Computed values

Q: What does r²SCAN ΔSCF on r²SCAN+rVV10 geometries give for a surface Mo atom (bonded to 10 Mo, and to O of the adsorbate; 0.1 Å above the adsorbate-free surface's top heavy atom) beside intact adsorbed H2O on pristine Mo(110) (surface concentration Γ = 0.89 nm⁻²) (remark: at best metastable, as a reacted form is lower)?
A: The Mo 3d5/2 BE (vs. EF, one-point calibration to experiment) is 227.89 eV, the Mo 3d5/2 binding energy shift relative to the substrate peak is -0.01 eV, the Mo 3d5/2 initial-state shift vs. the substrate line is 0.14 eV and the Mo 3d5/2 XPS shift due to final-state effects, measured from the substrate's own peak is -0.15 eV.

Task: estimate the HSE06 ΔSCF on r²SCAN+rVV10 geometries result for a Mo atom (in F5Mo; bonded to 5 F, and to 2 O of the surface) of the adsorbed product of the step O-H* + MoF6 → O-MoF5* + HF on hydroxylated monoclinic HfO2(-111) surface (2.3 terminal OH/nm², 2.3 bridging OH/nm²) (surface concentration Γ = 0.76 nm⁻²) (remark: its lab check passed, but had no case like this; its calibration, in a metal, may not carry over; the product may have lower forms; less sure, as electrons probably drifted into a level that the hole pulls down; functionals disagree widely; less sure for a transition metal in a compound).
Answer: Mo 3d5/2 core-level binding energy (CLBE, from the surface's pre-adsorption vacuum level, aligned to one measured peak) 240.07 eV

Q: What does PBEsol ΔSCF on r²SCAN+rVV10 geometries give for a Mo atom (in Cl3HMoO; bonded to O and 3 Cl, and to O of the surface) of the adsorbed product of the step O-MoCl4* + H2O → O-MoCl3(OH)* + HCl (earlier: MoCl5 binds at O-H and loses Cl as HCl) on (101)-oriented α-cristobalite SiO2 with a single-silanol surface concentration of 4.9 × 10¹⁴ cm⁻² (surface concentration Γ = 0.61 nm⁻²) (remark: its lab check passed, but had no case like this; its calibration, in a metal, may not carry over; the product may have lower forms; about the mean of a spin-split line; functionals disagree widely; less sure for a transition metal in a compound)?
A: The Mo 3d5/2 core-level binding energy (CLBE, from the surface's pre-adsorption vacuum level, aligned to one measured peak) is 237.80 eV.

Task: estimate the PBEsol ΔSCF on r²SCAN+rVV10 geometries result for a Mo atom (in ClMoO2; bonded to 2 O and Cl, and to 3 O of the surface) of the adsorbed product of the step O-H* + MoO2Cl2 → O-MoO2Cl* + HCl on hydroxylated monoclinic ZrO2(001), with 7.5 bridging OH per nm² (coverage 0.93 per nm²) (remark: its lab check passed, but had no case like this; its calibration, in a metal, may not carry over; the product may have lower forms; less sure, as electrons probably drifted into a level that the hole pulls down; functionals disagree widely; less sure for a transition metal in a compound).
Answer: Mo 3d5/2 core-level binding energy (CLBE, from the surface's pre-adsorption vacuum level, aligned to one measured peak) 236.90 eV

Task: estimate the r²SCAN ΔSCF on r²SCAN+rVV10 geometries result for a Mo atom (in F4H3MoN2; bonded to 4 F and N, and to N of the surface) of the adsorbed product of the step N-MoF5* + N2H4 → N-MoF4(NHNH2)* + HF (earlier: MoF6 binds at N-H and loses F as HF) on β-Si3N4(0001) with 6.0 NH2 and 6.0 NH per nm² (coverage 0.67 per nm²) (remark: its lab check passed, but had no case like this; its calibration, in a metal, may not carry over; the product may have lower forms; less sure, as electrons probably drifted into a level that the hole pulls down; functionals disagree widely; less sure for a transition metal in a compound).
Answer: Mo 3d5/2 core-level binding energy (CLBE, from the surface's pre-adsorption vacuum level, aligned to one measured peak) 235.22 eV

Q: What does PBEsol ΔSCF on r²SCAN+rVV10 geometries give for a Mo atom (bonded to 2 O and 2 Cl, and to Co of the surface) of intact adsorbed MoO2Cl2 on pristine Co(0001) (surface concentration Γ = 1.19 nm⁻²) (remark: its lab check passed, but had no case like this; partly dissociated, with a bond stretched by over 18%; its calibration, in a metal, may not carry over; at best metastable, as a reacted form is lower; about the mean of a spin-split line; less sure for a transition metal in a compound)?
A: The Mo 3d5/2 BE (vs. EF, one-point calibration to experiment) is 229.20 eV.